First-principles data

double perovskite MnNiO₆Tl₂, transition: Curie
functional: r2SCAN+U fit to orders
mean-field Curie temperature from energy mapping: 201 K
Curie–Weiss temperature Θ_CW from exchange parameters fitted to magnetic orderings: 183 K
magnon bandwidth W from a fit to the energies of magnetic configurations: 99 meV
spin-wave stiffness constant from a fit to the energies of magnetic configurations: 74 meV Å²